With r²SCAN, we obtain for La2Cr2C2N in C2/m a ρλ product along the least favorable axis of 48.0 ×10⁻¹⁶ Ω m².

Calculations on YMn2Ga5 in No. 139 with r²SCAN yield a ρλ product along the least favorable axis of 37.6 ×10⁻¹⁶ Ω m².

With r²SCAN, we obtain for Ba3Si2N4 in No. 74 a ρλ product along the least favorable axis of 242 ×10⁻¹⁶ Ω m².

With r²SCAN, we obtain for La8Ru2C in No. 12 a ρλ product along the least favorable axis of 43.3 ×10⁻¹⁶ Ω m² and a spin polarisation of the current of -13 %.

With r²SCAN, we obtain for YbOs2Al10 in No. 63 a ρλ product along the least favorable axis of 43.7 ×10⁻¹⁶ Ω m².

Calculations on La2TiRh3P4 in No. 115 with r²SCAN yield a ρλ product along the least favorable axis of 577 ×10⁻¹⁶ Ω m².

With r²SCAN, we obtain for LaYMn4Ge4 in No. 123 a ρλ product along the least favorable axis of 40.8 ×10⁻¹⁶ Ω m².

Calculations on Y3Cu2In3 in No. 189 with r²SCAN yield a ρλ product along the least favorable axis of 26.0 ×10⁻¹⁶ Ω m².